First-principles data

## initially bare TiN(100), after adding 8.4 Cl per nm², one impact of a neutral 50 eV Ar atom, θ = 0°, impact point 0.1 Å from the topmost atom, Cl, trajectory 0.10 Å from Cl sitting 2.2 Å above the top and 0.10 Å from top-level Ti, T = 0 K
RPBE on r2SCAN geometries results
remark: not checked against measurements; an atom too slow to escape was removed all the same; one trajectory, not a mean
lasting energy change (of the relaxed slab and whatever left it, at rest, over the untouched slab and the free projectile): 2.16 eV

## single MoS2 sheet, one impact of a neutral 25 eV Cl atom, at normal incidence, lateral offsets 1.44 Å and 1.89 Å from two S atoms at the top, surface at 0 K
RPBE on r2SCAN geometries results
remark: not checked against measurements; a longer run might end differently; one trajectory, not a mean
lasting energy change (of the relaxed slab holding the Cl and whatever left it, at rest, over the untouched slab and the free projectile): -0.57 eV

## α-quartz SiO2(0001), 9.7 geminal silanols/nm², after OH → F exchange of 6.3 per nm², one impact of a neutral 50 eV Ar atom, incidence along the surface normal, lateral distance 0.42 Å to an F at the top and 1.70 Å to a H 0.1 Å below the top, slab temperature 0 K
RPBE on r2SCAN geometries results
remark: not checked against measurements; a longer run might end differently; one trajectory, not a mean
lasting energy change (of the relaxed slab and whatever left it, at rest, over the untouched slab and the free projectile): 0.22 eV